Calculated properties

## CaCu2SiTe4 in I-42m
B3LYP results
volume per atom: 32 Å³ per atom